Relaxed structures from a DFT study of a C vacancy near the interface of SiO2 on 4H-SiC(1-100)

They can include metastable forms and reference structures, such as a clean host or a free molecule. Learned potentials proposed many of the starting structures, and made any amorphous part.

A periodic cell (C159H8O138Si224, charge +2), relaxed in HSE06:
529
Lattice="12.3112 10.0772 0 -12.3112 10.0772 0 -0.1149 0.7693 25.09" pbc="T T T"
Si -4.682 5.168 0.194
Si 4.531 5.28 0.181
C -4.541 7.073 0.209
C 7.77 7.073 0.208
C -7.698 7.193 0.165
C 4.614 7.193 0.165
H -9.268 10.029 0.186
H 3.044 10.027 0.186
Si -4.684 15.246 0.192
Si 4.534 15.357 0.181
Si 1.486 5.294 0.326
C 1.497 7.183 0.252
Si 1.487 15.372 0.323
C 1.497 17.261 0.25
Si -1.557 5.145 0.364
C -1.564 7.037 0.378
Si -1.557 15.223 0.361
C -1.564 17.115 0.376
Si 3.032 2.787 1.129
C -3.154 4.542 1.142
Si -9.246 7.763 1.134
Si -6.139 7.771 1.06
Si 3.064 7.761 1.136
Si 6.171 7.772 1.059
Si -6.21 12.77 1.148
Si 6.103 12.77 1.148
Si 3.034 12.864 1.128
C -3.155 14.619 1.14
C -6.231 14.655 1.064
C 6.08 14.655 1.063
Si -3.12 2.698 1.238
Si -0.01 2.65 1.17
C -0.005 4.536 1.188
C 3.041 4.679 1.197
Si -3.091 7.756 1.208
Si -0.024 7.759 1.19
Si 9.219 7.759 1.204
C -9.261 9.631 1.21
C -0.07 9.638 1.208
C 3.051 9.63 1.21
C -6.137 9.655 1.174
C -3.113 9.653 1.195
C 6.175 9.655 1.175
C 9.198 9.654 1.196
Si -0.009 12.726 1.167
Si -3.121 12.774 1.236
C -0.005 14.613 1.185
C 3.04 14.756 1.195
Si -0.024 17.839 1.186
C -0.07 19.717 1.208
C 1.536 2.088 2.041
Si -10.805 10.274 2.047
Si -7.711 10.281 2.028
Si 1.506 10.27 2.047
Si 4.6 10.281 2.028
C -7.755 12.18 2.014
C 1.535 12.165 2.039
C 4.556 12.18 2.013
C -1.562 2.082 2.084
Si -4.64 10.266 2.096
Si -1.582 10.262 2.101
Si 7.671 10.269 2.097
Si 10.729 10.266 2.102
C -4.672 12.163 2.079
C -1.562 12.158 2.082
C 7.639 12.164 2.079
Si -6.195 5.218 2.878
Si -3.126 5.212 2.921
Si 6.112 5.219 2.876
C -6.157 7.118 2.862
C 3.06 7.139 2.928
C 6.155 7.117 2.862
Si -3.127 15.292 2.914
Si -0.022 15.281 2.947
C 3.06 17.217 2.927
Si -0.023 5.201 2.954
Si 3.05 5.252 2.954
C -3.098 7.108 2.959
C -0.02 7.101 2.952
Si 3.054 15.331 2.951
C -3.098 17.186 2.958
C -0.02 17.179 2.95
Si -1.565 2.705 3.839
Si 1.518 2.708 3.818
C -4.663 4.595 3.808
C -1.579 4.592 3.824
C 1.517 4.597 3.85
C 4.592 4.601 3.813
Si -4.643 7.735 3.814
Si -1.558 7.73 3.839
Si 1.518 7.746 3.826
Si 7.668 7.74 3.809
Si -7.701 7.754 3.784
Si 4.609 7.754 3.785
C -10.806 9.636 3.83
C -7.711 9.642 3.812
C 1.506 9.635 3.829
C 4.601 9.642 3.812
Si -7.737 12.788 3.799
Si -4.658 12.782 3.829
Si -1.564 12.78 3.833
Si 1.522 12.782 3.813
Si 4.577 12.788 3.798
Si 7.656 12.785 3.833
C -4.659 14.671 3.808
C -1.579 14.668 3.819
C 1.514 14.673 3.847
C 4.59 14.679 3.812
Si -1.558 17.815 3.829
Si 1.519 17.829 3.821
C -4.638 9.624 3.855
C -1.57 9.621 3.861
C 7.674 9.625 3.856
C 10.741 9.622 3.862
Si -0.026 0.188 4.721
C -0.025 2.082 4.715
Si -9.258 10.264 4.698
Si -6.183 10.264 4.708
Si -3.103 10.256 4.73
Si -0.026 10.258 4.717
Si 3.053 10.261 4.698
Si 6.128 10.267 4.708
Si 9.208 10.263 4.733
C -9.262 12.159 4.704
C -6.194 12.159 4.695
C -3.105 12.157 4.72
C -0.025 12.159 4.711
C 3.048 12.158 4.702
C 6.116 12.159 4.695
C 9.205 12.157 4.723
Si -4.648 5.227 5.585
Si -1.572 5.225 5.597
Si 1.508 5.227 5.617
Si 4.588 5.229 5.583
C -7.711 7.125 5.577
C -4.641 7.12 5.594
C -1.562 7.117 5.615
C 1.515 7.122 5.613
C 4.603 7.125 5.577
C 7.672 7.119 5.595
Si -4.666 15.311 5.573
Si -1.571 15.312 5.575
Si 1.526 15.312 5.603
Si 4.596 15.307 5.581
C -1.562 17.194 5.61
C 1.513 17.199 5.612
Si -0.033 2.709 6.483
C -3.105 4.596 6.484
C -0.041 4.598 6.501
C 3.056 4.597 6.498
Si -9.247 7.748 6.48
Si -6.175 7.746 6.472
Si -3.102 7.739 6.489
Si -0.028 7.737 6.501
Si 3.061 7.742 6.482
Si 6.133 7.751 6.471
C -9.262 9.633 6.481
C -6.178 9.634 6.483
C -3.096 9.635 6.505
C -0.027 9.633 6.498
C 3.05 9.632 6.481
C 6.134 9.634 6.483
C 9.216 9.632 6.509
Si -9.268 12.784 6.469
Si -6.191 12.78 6.454
Si -3.113 12.773 6.48
Si -0.019 12.773 6.469
Si 3.051 12.78 6.465
Si 6.128 12.783 6.456
Si 9.211 12.785 6.491
C -6.184 14.67 6.47
C -3.092 14.665 6.478
C -0.051 14.665 6.489
C 3.052 14.674 6.497
C 6.122 14.671 6.467
Si -3.099 17.831 6.472
Si -0.03 17.829 6.484
C -0.029 19.707 6.502
C -7.721 12.156 7.326
C 4.59 12.156 7.326
C -1.559 2.088 7.398
C 1.498 2.08 7.358
Si -1.557 10.241 7.386
Si -10.801 10.266 7.372
Si -7.721 10.261 7.352
Si -4.641 10.26 7.367
Si 1.513 10.258 7.37
Si 4.591 10.261 7.352
Si 7.671 10.268 7.368
Si 10.753 10.27 7.394
C -4.645 12.159 7.353
C -1.557 12.176 7.386
C 1.499 12.157 7.355
C 7.665 12.158 7.353
C -6.167 7.12 8.244
C 6.148 7.118 8.245
Si -6.197 15.309 8.227
Si -3.191 15.349 8.188
Si 0.039 15.339 8.206
Si 6.125 15.304 8.229
Si -3.102 5.228 8.26
Si -0.049 5.226 8.28
Si 3.054 5.225 8.279
C -3.1 7.124 8.268
C -0.037 7.121 8.289
C 3.064 7.12 8.271
Si 3.066 15.308 8.271
C -3.093 17.196 8.27
C -0.044 17.189 8.291
C 3.06 17.196 8.271
Si 1.487 2.7 9.123
C -4.657 4.597 9.094
C 1.491 4.59 9.148
Si -7.685 7.735 9.142
Si -4.635 7.747 9.15
Si 4.62 7.735 9.143
C -7.715 9.618 9.118
C -4.628 9.641 9.142
C 4.598 9.617 9.118
C 7.685 9.634 9.141
Si -7.72 12.781 9.075
Si -4.657 12.778 9.111
Si 1.5 12.765 9.115
Si 4.596 12.781 9.074
Si 7.665 12.788 9.117
C -4.632 14.668 9.107
Si -1.558 2.717 9.183
C -1.584 4.608 9.211
C 4.616 4.595 9.167
Si -1.581 7.739 9.184
Si 1.514 7.739 9.153
Si 7.663 7.758 9.158
C -10.812 9.629 9.153
C -1.553 9.644 9.174
C 1.503 9.634 9.153
C 10.758 9.632 9.177
Si -1.55 12.619 9.174
C 1.466 14.658 9.156
C 4.603 14.672 9.165
Si -1.579 17.834 9.182
Si 1.526 17.829 9.159
C -9.258 12.125 9.907
C 3.051 12.126 9.907
Si -9.248 10.23 10.006
Si 3.065 10.226 10.007
Si -6.185 10.264 9.99
Si -3.098 10.257 10.048
Si 6.128 10.267 9.989
Si 9.217 10.281 10.044
C -6.198 12.15 9.952
C 6.11 12.149 9.952
C -3.114 12.181 10.024
C 9.197 12.159 10.016
C -0.014 2.099 10.105
Si -0.016 10.246 10.087
C -0.01 12.19 10.108
Si -0.02 20.354 10.085
Si -4.664 5.236 10.839
Si 1.479 5.236 10.916
C -7.644 7.116 10.925
C -4.631 7.137 10.931
C 1.517 7.128 10.929
C 4.666 7.116 10.926
C 7.679 7.137 10.933
Si -4.672 15.323 10.854
Si 1.49 15.325 10.918
C 1.519 17.206 10.931
Si 4.641 5.223 10.977
Si -1.596 5.257 11.018
C -1.602 7.155 10.99
Si 4.652 15.3 10.975
C -1.601 17.231 10.995
Si -1.601 15.404 11.215
Si -9.277 12.779 11.605
Si 3.039 12.777 11.604
C 3.032 4.59 11.734
Si -6.249 12.752 11.705
Si 6.069 12.757 11.704
C 3.029 14.667 11.73
C -3.194 4.568 11.778
Si 3.109 7.697 11.771
Si -6.133 7.807 11.829
Si -0.031 7.757 11.808
Si 6.167 7.811 11.833
C -9.236 9.572 11.786
C 3.076 9.571 11.787
C -6.174 9.682 11.752
C -3.09 9.704 11.832
C 6.139 9.682 11.753
C 9.223 9.703 11.831
Si -3.103 12.756 11.812
Si 9.21 12.767 11.788
C -6.105 14.626 11.845
C -3.209 14.635 11.803
C 6.205 14.628 11.846
Si 3.121 17.781 11.773
Si -0.009 17.858 11.814
Si -0.013 2.756 11.922
C -0.048 4.651 11.924
Si -3.141 7.819 11.871
C -0.017 9.63 11.881
Si -0.013 12.817 11.939
C -0.044 14.72 11.926
Si -3.162 17.92 11.878
C -0.019 19.708 11.881
C 1.615 2.054 12.648
Si -7.719 10.283 12.646
Si 4.593 10.283 12.645
C 1.617 12.13 12.648
C -7.797 12.172 12.581
C -4.713 12.199 12.628
C 4.514 12.172 12.579
C 7.604 12.203 12.626
C -1.576 2.091 12.709
Si -10.736 10.227 12.692
Si 1.576 10.219 12.692
Si -4.669 10.331 12.666
Si 7.645 10.339 12.666
C -1.575 12.163 12.716
Si -1.549 10.285 12.796
Si 10.762 10.3 12.798
O -3.62 4.948 13.128
O -3.636 15.016 13.147
O 3.283 6.925 13.218
O 3.28 17.002 13.219
O -0.08 7.102 13.305
O -0.078 17.18 13.304
Si 2.984 5.337 13.442
Si 2.998 15.413 13.438
O -5.926 7.511 13.453
O 6.386 7.506 13.454
O -3.344 7.577 13.497
Si -5.185 14.52 13.523
Si 7.153 14.528 13.514
O -3.347 17.644 13.497
Si 0.075 5.507 13.618
H -1.644 2.483 13.734
H -1.639 12.546 13.744
Si 0.088 15.601 13.65
O 2.123 2.529 13.926
O 2.122 12.613 13.92
O -5.007 12.909 13.863
O 7.312 12.915 13.861
H -7.679 9.83 14.049
H 4.634 9.832 14.049
Si -8.55 12.859 14.12
Si 3.765 12.855 14.118
O 1.56 5.251 14.179
O -10.577 9.709 14.213
O -4.704 9.731 14.177
O 1.735 9.718 14.217
O 7.609 9.729 14.175
O 1.57 15.322 14.178
O 4 4.406 14.305
Si -4.657 8.104 14.335
Si 7.651 8.105 14.338
O 4.005 14.48 14.302
O -1.488 9.83 14.361
O 10.819 9.826 14.36
O -5.684 5.125 14.842
O -0.925 5.088 14.806
O -5.701 15.196 14.85
O -0.923 15.171 14.815
O -8.108 12.169 15.48
O 4.192 12.164 15.481
O 2.797 7.746 15.743
Si 1.768 9.004 15.67
O 2.791 17.818 15.743
Si 1.765 19.08 15.668
O -4.656 7.833 15.923
O 7.654 7.832 15.924
Si -1.123 9.417 15.897
O 0.236 18.608 15.947
Si -1.125 19.496 15.896
O 0.24 8.534 15.952
Si -0.971 4.681 16.375
O -7.237 6.412 16.447
Si -0.969 14.761 16.391
Si -6.208 15.242 16.386
Si 6.109 15.244 16.373
O -1.286 3.097 16.452
O 5.077 6.416 16.463
O -1.285 13.178 16.456
O -2.356 8.682 16.597
O -2.357 18.757 16.598
O -10.021 10.102 16.743
O 2.292 10.103 16.747
Si -8.322 7.528 16.833
Si 3.989 7.533 16.838
O -0.796 10.706 16.786
O 11.517 10.702 16.791
Si -8.111 12.917 16.921
Si 4.204 12.918 16.918
O 5.49 13.865 16.942
O -6.825 13.867 16.961
O 2.955 3.851 17.096
O 0.456 4.927 17.134
O -2.18 5.448 17.098
O -7.685 9.026 17.081
O 4.629 9.03 17.087
O 2.96 13.932 17.098
O 0.463 15.007 17.134
O -2.175 15.533 17.108
O -4.878 5.274 17.234
Si -3.804 8.358 17.242
Si 8.506 8.36 17.244
O -4.87 15.345 17.226
Si -0.612 2.038 17.473
Si -0.61 12.115 17.475
O 0.936 2.425 17.714
Si -8.714 10.148 17.715
Si 3.599 10.152 17.719
O 0.938 12.505 17.71
Si 1.535 3.925 17.842
Si 1.541 14.002 17.845
O -8.123 11.644 17.921
O 4.191 11.648 17.923
Si -3.514 5.532 18.008
O -4.529 9.641 17.966
O 7.78 9.643 17.966
Si -3.516 15.611 18.013
O 3.256 7.117 18.223
O 3.263 17.186 18.22
O -3.638 7.141 18.33
O -3.644 17.219 18.332
O -1.276 2.142 18.931
O -1.272 12.22 18.932
O -3.447 4.368 19.148
O -9.115 9.598 19.183
O 3.198 9.605 19.188
O -3.447 14.446 19.15
O 1.81 4.333 19.376
O 1.809 14.41 19.379
Si -4.301 10.209 19.506
Si 8.011 10.21 19.506
Si -8.975 8.023 19.559
Si 3.334 8.028 19.563
O -2.732 9.793 19.64
O 9.579 9.79 19.638
O -4.431 11.868 19.787
O 7.881 11.868 19.787
O -7.502 7.777 20.159
O 4.809 7.779 20.159
Si -3.766 13.331 20.319
Si 8.547 13.333 20.317
O -0.618 8.176 20.368
O -0.618 18.253 20.366
Si -1.037 2.174 20.533
O 2.079 7.636 20.47
O -5.309 9.32 20.469
O 7.002 9.32 20.469
Si -1.037 12.251 20.535
O 2.079 17.706 20.464
Si -1.645 9.386 20.76
Si -1.645 19.463 20.758
Si 1.205 4.347 20.874
Si 1.204 14.424 20.877
O 0.191 3.098 21.014
O 0.191 13.175 21.017
O -2.413 2.808 21.09
O 0.403 5.751 21.058
Si 0.613 7.358 21.076
Si -6.207 8.075 21.072
Si 6.103 8.076 21.072
O -0.79 10.736 21.057
O 11.521 10.736 21.055
O -2.413 12.885 21.09
O 0.401 15.828 21.059
Si 0.614 17.435 21.074
O -5.382 6.686 21.255
O 6.928 6.686 21.254
O -4.536 14.266 21.439
O 7.777 14.267 21.439
O 2.43 4.15 21.953
O -2.633 8.981 21.965
O 9.679 8.98 21.963
O 2.431 14.227 21.953
Si -4.518 5.652 22.169
Si -4.519 15.729 22.169
O -3.08 6.43 22.368
O -3.081 16.507 22.367
O -6.822 8.358 22.534
O 5.489 8.358 22.535
O 0.631 7.897 22.588
O 0.633 17.977 22.584
Si -2.938 7.892 23.082
O -9.372 8.979 23.139
O 2.938 8.977 23.14
Si -2.938 17.97 23.08
Si 2.742 4.51 23.498
Si 2.742 14.587 23.498
Si -7.834 8.937 23.623
Si 4.477 8.937 23.623
O -5.001 5.472 23.723
Si 1.409 8.794 23.657
O -11.544 10.304 23.705
O 0.768 10.303 23.705
O -5.002 15.549 23.723
Si 1.41 18.873 23.655
O 4.091 5.419 23.768
O -7.342 10.499 23.761
O 4.969 10.498 23.761
O 4.09 15.497 23.768
O 1.46 5.42 23.923
O -4.306 8.243 23.931
O 8.005 8.243 23.93
O -1.815 10.948 23.914
O 10.496 10.948 23.915
O -4.661 10.98 23.881
O 7.65 10.98 23.882
O 1.459 15.497 23.922
H -1.619 5.496 24.045
H -1.62 15.571 24.043
O -1.664 8.114 24.066
O -1.664 18.19 24.064
Si -0.326 1.039 24.579
O 2.861 3.267 24.578
Si -0.326 11.114 24.578
Si -6.135 11.197 24.569
Si 6.176 11.198 24.569
Si -3.238 11.285 24.617
Si 9.073 11.287 24.618
O 2.86 13.344 24.577
O -0.09 2.654 24.786
O -0.09 12.73 24.784
O -6.346 12.804 24.765
O 5.963 12.804 24.765
O -3.226 12.904 24.831
O 9.085 12.906 24.832
